Simulation summary

When Fe on Si's site in 4H-SiC (P63mc) (4H polytype, hexagonal (h) Si site, neutral) is calculated with r2SCAN + T-matrix (remark: not checked against measurements), the resonance frequency for phonon scattering is 6.9 THz.